Simulation summary

Calculations on Sr2Cu2TeO6Br2 (space group P21/c) with r²SCAN yield a mean electron effective mass of 7.70 electron masses.

With r2SCAN+rVV10, we obtain for FrVS₂ (space group C2/c, #15) a mean electron effective mass of 1.80 electron masses.

With r²SCAN, we obtain for HfGe(BO₃)₂ (space group R3̄, #148) a mean electron effective mass of 1.10 electron masses.

With r²SCAN, we obtain for La₂PdInO₆ (space group P2₁/c, #14) a mean electron effective mass of 1.80 electron masses.

Calculations on Sr₂CuO₂(CO₃) (space group I4/m, #87) with r²SCAN yield a mean electron effective mass of 1.10 electron masses.

Calculations on RbBeUS₄ (space group P2₁/m, #11) with r²SCAN yield a mean electron effective mass of 2.50 electron masses.

Calculations on CsMgP (space group P4/nmm, #129) with r2SCAN+rVV10 yield a mean electron effective mass of 0.49 electron masses.

Calculations on LiAg₂Bi₃S₆ (space group C2/m, #12) with r²SCAN yield a mean electron effective mass of 0.28 electron masses.

Calculations on Ra₂NpS₆ (space group P4₂/nmc, #137) with r2SCAN+rVV10 yield a mean electron effective mass of 3.70 electron masses.

Calculations on CuSeO₄ (space group Pnma, #62) with r²SCAN yield a mean electron effective mass of 12.00 electron masses.

With r2SCAN+rVV10, we obtain for Cs₂AmCl₈ (space group C2/m, #12) a mean electron effective mass of 24.00 electron masses.

With r²SCAN, we obtain for NH4ScAs2O7 (space group P21/c) a mean electron effective mass of 0.63 electron masses.

Calculations on BaO (space group Pm3̄n, #223) with r2SCAN+rVV10 yield a mean electron effective mass of 0.55 electron masses. In experiments on BaO (phase not stated), the electron mass is 0.86 m_e (500 to 700 K, polaron, Hall mobility).

With r2SCAN+rVV10, we obtain for Cs2GeS4 (space group C2/m) a mean electron effective mass of 1.10 electron masses.

With r2SCAN+rVV10, we obtain for BaUP₂S₈ (space group P4₂/mbc, #135) a mean electron effective mass of 28.00 electron masses.

With r2SCAN+rVV10, we obtain for KHg(CN)2I (space group Cmcm) a mean electron effective mass of 0.80 electron masses.

With r2SCAN+rVV10, we obtain for Sr₁₁P₁₀ (space group Immm, #71) a mean electron effective mass of 0.79 electron masses.

With r2SCAN+U, we obtain for MgNi₂O₄ (space group Cm, #8) a mean electron effective mass of 0.87 electron masses.

Calculations on Cs₂Tm₂HfTe₆ (space group C2/m, #12) with r2SCAN+rVV10 yield a mean electron effective mass of 0.56 electron masses.

Calculations on Na3Y2UTe6 (space group C2/m) with r2SCAN+rVV10 yield a mean electron effective mass of 0.49 electron masses.

Calculations on IrSiS (space group P2₁/c, #14) with r²SCAN yield a mean electron effective mass of 0.99 electron masses.

With r2SCAN+rVV10, we obtain for Rb₃Tm₂PuS₆ (space group C2/m, #12) a mean electron effective mass of 16.00 electron masses.

With r2SCAN+rVV10, we obtain for AgSe2Cl (space group P21/c) a mean electron effective mass of 0.97 electron masses.

With r2SCAN+U, we obtain for K₂CeAlSi₄O₁₂ (space group C2/c, #15) a mean electron effective mass of 49.00 electron masses.

With r2SCAN+rVV10, we obtain for Bi₂WO₄(TeO₃)₂ (space group C2/c, #15) a mean electron effective mass of 1.30 electron masses.

With r²SCAN, we obtain for Sm₆RuO₁₂ (space group R3̄, #148) a mean electron effective mass of 6.80 electron masses.

With r2SCAN+rVV10, we obtain for TlBiCl₄ (space group C2/c, #15) a mean electron effective mass of 1.60 electron masses.

With r²SCAN, we obtain for Li2Y2NpS6 (space group C2/m) a mean electron effective mass of 4.60 electron masses.

Calculations on TiAs₂O₇ (space group C2/c, #15) with r²SCAN yield a mean electron effective mass of 1.70 electron masses.

Calculations on Cs₃InBi₂ (space group Ibam, #72) with r2SCAN+rVV10 yield a mean electron effective mass of 0.15 electron masses.

Calculations on SrCdBiF (space group P4/nmm) with r2SCAN+rVV10 yield a mean electron effective mass of 0.15 electron masses.

With r2SCAN+rVV10, we obtain for C₇H₇CaNO₆ (space group C2/c, #15) a mean electron effective mass of 5.10 electron masses.